Simulation summary

yttrium tetraboride [P4/mbm, No. 127] / r2SCAN meta-GGA / density: 4.33 g cm⁻³ / energy above the convex hull of competing phases: -115 meV per atom / cohesive energy: 6.44 eV atom⁻¹ / electronic density of states at the Fermi level N(EF): 0.10 per eV per atom [expt.: density = 4.36 g/cm³ (tetragonal, theoretical (X-ray) density)]
aluminum vanadate [R-3, No. 148] / HSE06 hybrid DFT / calculated VBM–CBM gap: 4.5 eV
lead fluoride [Fm-3m, No. 225] / r2SCAN meta-GGA / net magnetization: 0.0 Bohr magnetons per atom
PtGaGe [F-43m], (110) surface / r2SCAN meta-GGA / electron work function: 4.8 eV
Mg2CdS3 [Cmc21] / r2SCAN meta-GGA / formation enthalpy: -1.4 eV atom⁻¹
ScZr2Ni2(11-20) surface [R-3, No. 148], spin-restricted / r2SCAN meta-GGA / specific surface energy: 1.7 J m-2
LiBi3O5 [I23, No. 197] / DFT (PBEsol) / modulus of rigidity (G): 15 GPa / Young's modulus E: 42 GPa
CaYAlTiO6 [P-1, No. 2] / r2SCAN meta-GGA / formation enthalpy: -3.5 eV atom⁻¹